Calculated properties

According to DFT-r2SCAN, magnesium indium hafnium oxide (MgIn2HfO6) [R-3] (remark: doubtful: the cells may differ in a second way, such as a distortion that only some of them made, so their differences needn't come from the stated change) has a Hill-averaged shear modulus G_H of 77.77 GPa, a modulus of elasticity (Hill average) of 197.6 GPa, an elastic stiffness constant C11 of 274.6 GPa, an elastic stiffness constant C12 of 115.1 GPa, an elastic stiffness constant C13 of 76.49 GPa and an elastic stiffness constant C33 of 220.6 GPa.